{"compound": "amorphous InGaZnO₄ quenched at 3 K/ps", "system": "Ga atom (neighbours O at 1.81, 1.88, 1.90 and 1.90 Å; nearest metal Ga at 3.08 Å; 2.2 Å from the defect) at interstitial H (charge 0; as H on metal; nearest metals Zn at 1.7 Å, Ga at 2.2 Å, Ga at 2.7 Å, In at 2.9 Å and Zn at 3.2 Å)", "method": "HSE06 on r2SCAN geometries", "remark": "a learned potential made the glass; this method's Ga and In couplings were 30 to 70% too small in two measured radicals; the isotropic part lacks core polarization; this form is never the stable one in HSE06", "isotropic component of the ⁶⁹Ga hyperfine coupling tensor [MHz]": -72.5, "⁶⁹Ga hyperfine tensor principal component with the smallest absolute value [MHz]": -69.5, "⁶⁹Ga hyperfine principal value (intermediate in magnitude) [MHz]": -73.5, "principal value of A(⁶⁹Ga) with the largest magnitude [MHz]": -74.5}
{"compound": "a-InGaO (In:Ga = 1:5)", "system": "Ga atom (neighbours O at 1.83, 1.83 and 1.85 Å; nearest metal Ga at 2.84 Å; 1.91 Å from the defect) with the most spin in its sphere at an O vacancy (charge +1; the missing O was bonded to 4 Ga; nearest metals Ga at 1.9 Å, Ga at 2.2 Å, Ga at 2.3 Å, Ga at 2.4 Å and Ga at 3.5 Å)", "method": "LAK on r2SCAN geometries", "remark": "not checked against measurements; a learned potential made the glass; it may ionize in a larger cell; the isotropic part lacks core polarization; this form is never the stable one in HSE06", "isotropic component of the ⁶⁹Ga hyperfine coupling tensor [MHz]": 1980, "⁶⁹Ga hyperfine tensor principal component with the smallest absolute value [MHz]": 1913, "⁶⁹Ga hyperfine principal value (intermediate in magnitude) [MHz]": 1915, "principal value of A(⁶⁹Ga) with the largest magnitude [MHz]": 2111}
{"compound": "a-GaZnO (Ga:Zn = 1:1)", "system": "Ga atom (neighbours O at 1.87, 1.92, 1.95, 1.95 and 1.97 Å; nearest metal Ga at 2.87 Å; 4.58 Å from the defect) at an O vacancy (charge +1; the missing O was bonded to 3 Ga; nearest metals Ga at 1.6 Å, Ga at 1.9 Å, Ga at 2.7 Å, Zn at 3.2 Å and Zn at 3.2 Å)", "method": "r2SCAN", "remark": "not checked against measurements; a learned potential made the glass; this method's Ga and In couplings were 30 to 70% too small in two measured radicals; the isotropic part lacks core polarization; this form is never the stable one in HSE06", "isotropic component of the ⁶⁹Ga hyperfine coupling tensor [MHz]": 28.4, "⁶⁹Ga hyperfine tensor principal component with the smallest absolute value [MHz]": 26.4, "⁶⁹Ga hyperfine principal value (intermediate in magnitude) [MHz]": 26.9, "principal value of A(⁶⁹Ga) with the largest magnitude [MHz]": 31.9}
{"compound": "Ga₂O₃ in the amorphous state", "system": "Ga atom (neighbours O at 1.88, 1.91, 1.95, 1.95 and 2.06 Å; nearest metal Ga at 2.87 Å; 3.17 Å from the defect) at interstitial H (charge 0; as unbonded H; nearest metals Ga at 2.6 Å, Ga at 2.9 Å, Ga at 2.9 Å, Ga at 2.9 Å and Ga at 3.0 Å)", "method": "LAK on r2SCAN geometries", "remark": "a learned potential made the glass; the structure isn't a minimum in HSE06; the isotropic part lacks core polarization; this form is never the stable one in HSE06", "isotropic component of the ⁶⁹Ga hyperfine coupling tensor [MHz]": -12.4, "⁶⁹Ga hyperfine tensor principal component with the smallest absolute value [MHz]": -11.6, "⁶⁹Ga hyperfine principal value (intermediate in magnitude) [MHz]": -12.6, "principal value of A(⁶⁹Ga) with the largest magnitude [MHz]": -13.0}